1. Pb$_3$HgI$_6$Br$_2$ (C2/m): r²SCAN+rVV10 Br-site V$_{zz}$ -17.5 ×10²¹ V/m², electric field gradient asymmetry η at the bromine nucleus 0.71, Br quadrupolar coupling magnitude 130 MHz, highest NQR transition frequency for Br 70.5 MHz
2. Nb$_6$MoCo (I4/mmm): DFT (r2SCAN) Mo-site V$_{zz}$ -10.4 ×10²¹ V/m², electric field gradient asymmetry η at the molybdenum nucleus 0.00, Mo quadrupolar coupling magnitude 5.55 MHz, highest NQR transition frequency for Mo 1.67 MHz, Co-site V$_{zz}$ -0.81 ×10²¹ V/m², electric field gradient asymmetry η at the cobalt nucleus 0.00
3. La$_7$YAl$_8$O$_{24}$ (Pm$\bar{3}$m): DFT (r2SCAN) Y-site V$_{zz}$ 0.00 ×10²¹ V/m², Al-site V$_{zz}$ -0.043 ×10²¹ V/m², electric field gradient asymmetry η at the aluminum nucleus 0.00, Al quadrupolar coupling magnitude 0.151 MHz, highest NQR transition frequency for Al 0.045 MHz
4. K$_5$AgO$_2$S (P4/mmm): r²SCAN+rVV10 S-site V$_{zz}$ -0.22 ×10²¹ V/m², electric field gradient asymmetry η at the sulfur nucleus 0.00, S quadrupolar coupling magnitude 0.375 MHz, highest NQR transition frequency for S 0.187 MHz
5. Y$_5$CoGa$_2$ (Pbam): DFT (r2SCAN) Co-site V$_{zz}$ 3.63 ×10²¹ V/m², electric field gradient asymmetry η at the cobalt nucleus 0.75, Co quadrupolar coupling magnitude 36.9 MHz, highest NQR transition frequency for Co 7.42 MHz, Ga-site V$_{zz}$ 7.80 ×10²¹ V/m², electric field gradient asymmetry η at the gallium nucleus 0.00
6. BaHfTe3 (Pnma): r²SCAN+rVV10 Ba-site V$_{zz}$ -2.54 ×10²¹ V/m², electric field gradient asymmetry η at the barium nucleus 0.62, Ba quadrupolar coupling magnitude 14.5 MHz, highest NQR transition frequency for Ba 7.69 MHz, Hf-site V$_{zz}$ -8.21 ×10²¹ V/m², electric field gradient asymmetry η at the hafnium nucleus 0.06
7. Ag$_2$HgCl$_2$F$_2$ (C2/m): DFT (r2SCAN) Ag-site V$_{zz}$ 2.22 ×10²¹ V/m², electric field gradient asymmetry η at the silver nucleus 0.36, Cl-site V$_{zz}$ -7.68 ×10²¹ V/m², electric field gradient asymmetry η at the chlorine nucleus 0.10, Cl quadrupolar coupling magnitude 15.2 MHz, highest NQR transition frequency for Cl 7.60 MHz
8. Ca2Au7Sn (P-4m2): DFT (r2SCAN) Ca-site V$_{zz}$ 2.57 ×10²¹ V/m², electric field gradient asymmetry η at the calcium nucleus 0.12, Ca quadrupolar coupling magnitude 2.54 MHz, highest NQR transition frequency for Ca 0.543 MHz, Sn-site V$_{zz}$ -8.12 ×10²¹ V/m², electric field gradient asymmetry η at the tin nucleus 0.00
9. Cs$_2$RuBr$_5$Cl (I4mm): r²SCAN+rVV10 Cs-site V$_{zz}$ -2.18 ×10²¹ V/m², electric field gradient asymmetry η at the cesium nucleus 0.39, Cs quadrupolar coupling magnitude 0.180 MHz, highest NQR transition frequency for Cs 0.038 MHz, Ru-site V$_{zz}$ 19.6 ×10²¹ V/m², electric field gradient asymmetry η at the ruthenium nucleus 0.00
10. RbBeSnCl$_5$ (C2/c): r²SCAN+rVV10 Rb-site V$_{zz}$ -4.65 ×10²¹ V/m², electric field gradient asymmetry η at the rubidium nucleus 0.96, Rb quadrupolar coupling magnitude 15.0 MHz, highest NQR transition frequency for Rb 8.57 MHz, Be-site V$_{zz}$ -0.038 ×10²¹ V/m², electric field gradient asymmetry η at the beryllium nucleus 0.47
11. LaScPt$_2$Ga$_2$ (P$\bar{3}$m1): DFT (r2SCAN) La-site V$_{zz}$ -8.58 ×10²¹ V/m², electric field gradient asymmetry η at the lanthanum nucleus 0.00, La quadrupolar coupling magnitude 42.7 MHz, highest NQR transition frequency for La 9.15 MHz, Sc-site V$_{zz}$ 1.17 ×10²¹ V/m², electric field gradient asymmetry η at the scandium nucleus 0.00
12. MgV3O4F4 (Pm): r²SCAN+U Mg-site V$_{zz}$ 0.87 ×10²¹ V/m², electric field gradient asymmetry η at the magnesium nucleus 0.16, Mg quadrupolar coupling magnitude 4.21 MHz, highest NQR transition frequency for Mg 1.26 MHz
13. Co3IrSb12 (R-3): DFT (r2SCAN) Co-site V$_{zz}$ -2.00 ×10²¹ V/m², electric field gradient asymmetry η at the cobalt nucleus 0.36, Co quadrupolar coupling magnitude 20.3 MHz, highest NQR transition frequency for Co 4.29 MHz
14. Ca$_2$InSn (P4/mmm): DFT (r2SCAN) Ca-site V$_{zz}$ -0.84 ×10²¹ V/m², electric field gradient asymmetry η at the calcium nucleus 0.03, Ca quadrupolar coupling magnitude 0.829 MHz, highest NQR transition frequency for Ca 0.178 MHz, In-site V$_{zz}$ -16.3 ×10²¹ V/m², electric field gradient asymmetry η at the indium nucleus 0.00
15. Ag2PtF6 (R-3): r²SCAN+rVV10 Ag-site V$_{zz}$ 3.44 ×10²¹ V/m², electric field gradient asymmetry η at the silver nucleus 0.00, F-site V$_{zz}$ 19.6 ×10²¹ V/m², electric field gradient asymmetry η at the fluorine nucleus 0.03
16. Cs$_2$Li$_4$BiAs (Pmm2): r²SCAN+rVV10 Bi-site V$_{zz}$ -19.0 ×10²¹ V/m², electric field gradient asymmetry η at the bismuth nucleus 0.95, Bi quadrupolar coupling magnitude 193 MHz, highest NQR transition frequency for Bi 29.7 MHz, As-site V$_{zz}$ 4.09 ×10²¹ V/m², electric field gradient asymmetry η at the arsenic nucleus 0.34
17. Sc$_3$Mg$_5$ (Im$\bar{3}$m): DFT (r2SCAN) Sc-site V$_{zz}$ 2.78 ×10²¹ V/m², electric field gradient asymmetry η at the scandium nucleus 0.00, Sc quadrupolar coupling magnitude 14.8 MHz, highest NQR transition frequency for Sc 3.17 MHz
18. In$_2$TiCl$_5$ (Cm): r²SCAN+U+rVV10 In-site V$_{zz}$ -3.94 ×10²¹ V/m², electric field gradient asymmetry η at the indium nucleus 0.84, In quadrupolar coupling magnitude 73.6 MHz, highest NQR transition frequency for In 11.5 MHz, Ti-site V$_{zz}$ 5.20 ×10²¹ V/m², electric field gradient asymmetry η at the titanium nucleus 0.78
19. Mg(NO$_3$)$_2$ (P$\bar{3}$m1): r²SCAN+rVV10 Mg-site V$_{zz}$ 0.78 ×10²¹ V/m², electric field gradient asymmetry η at the magnesium nucleus 0.00, Mg quadrupolar coupling magnitude 3.74 MHz, highest NQR transition frequency for Mg 1.12 MHz, N-site V$_{zz}$ -0.55 ×10²¹ V/m², electric field gradient asymmetry η at the nitrogen nucleus 0.00
20. GdNiSi$_2$ (Cmcm): DFT (r2SCAN) Gd-site V$_{zz}$ 6.55 ×10²¹ V/m², electric field gradient asymmetry η at the gadolinium nucleus 0.40, Gd quadrupolar coupling magnitude 201 MHz, highest NQR transition frequency for Gd 103 MHz, Ni-site V$_{zz}$ -0.66 ×10²¹ V/m², electric field gradient asymmetry η at the nickel nucleus 0.81
21. Y$_3$Pd$_2$Sn$_3$ (Cmcm): DFT (r2SCAN) Pd-site V$_{zz}$ 4.66 ×10²¹ V/m², electric field gradient asymmetry η at the palladium nucleus 0.12, Pd quadrupolar coupling magnitude 74.3 MHz, highest NQR transition frequency for Pd 22.2 MHz
22. Cs2CuScBr6 (Fm-3m): r²SCAN+rVV10 Cs-site V$_{zz}$ 0.00 ×10²¹ V/m², Cu-site V$_{zz}$ 0.00 ×10²¹ V/m², Sc-site V$_{zz}$ 0.00 ×10²¹ V/m², Br-site V$_{zz}$ 19.4 ×10²¹ V/m², electric field gradient asymmetry η at the bromine nucleus 0.00, Br quadrupolar coupling magnitude 145 MHz
23. Cu$_2$AgZn$_2$ (P4/mbm): DFT (r2SCAN) Cu-site V$_{zz}$ -1.72 ×10²¹ V/m², electric field gradient asymmetry η at the copper nucleus 0.63, Cu quadrupolar coupling magnitude 9.17 MHz, highest NQR transition frequency for Cu 4.88 MHz, Ag-site V$_{zz}$ 2.64 ×10²¹ V/m², electric field gradient asymmetry η at the silver nucleus 0.00
24. Ba$_6$Au$_2$As (Pnnm): DFT (r2SCAN) As-site V$_{zz}$ 0.35 ×10²¹ V/m², electric field gradient asymmetry η at the arsenic nucleus 0.64, As quadrupolar coupling magnitude 2.65 MHz, highest NQR transition frequency for As 1.41 MHz